Calculated properties

Within r²SCAN, a substitutional C atom neighboring a substitutional S atom in Si (charge 0, C3v symmetry, atom: the defect's C, with 3 Si as neighbours) is found to have an on-site force constant (stiffest axis, with all other atoms held) of 23.1 eV/Å², an on-site force constant (middle axis, with all other atoms held) of 22.4 eV/Å² and an on-site force constant (softest axis, with all other atoms held) of 5.02 eV/Å².
Within r²SCAN, substitutional F on the C site neighboring substitutional P on the Si site in 4H-SiC (4H polytype, charge 0, C1 symmetry, atom: the defect's P, with 3 C as neighbours) is found to have an on-site force constant (stiffest axis, with all other atoms held) of 25.4 eV/Å², an on-site force constant (middle axis, with all other atoms held) of 20.4 eV/Å² and an on-site force constant (softest axis, with all other atoms held) of 14.9 eV/Å².
Within r²SCAN, substitutional C on the O site neighboring a Cu interstitial defect in monoclinic HfO2 (charge -1, at a 4-fold site of O, C1 symmetry, atom: the defect's C, with 1 Cu and 4 Hf as neighbours) is found to have an on-site force constant (stiffest axis, with all other atoms held) of 30.2 eV/Å², an on-site force constant (middle axis, with all other atoms held) of 23.3 eV/Å² and an on-site force constant (softest axis, with all other atoms held) of 15.5 eV/Å².
Within r²SCAN, substitutional P on the Si site neighboring substitutional S on the O site in low quartz (SiO2) (charge -1, C1 symmetry, atom: the defect's P, with 3 O as neighbours) (remark: further local modes may be missing) is found to have an on-site force constant (stiffest axis, with all other atoms held) of 32.4 eV/Å², an on-site force constant (middle axis, with all other atoms held) of 25.9 eV/Å² and an on-site force constant (softest axis, with all other atoms held) of 23.4 eV/Å².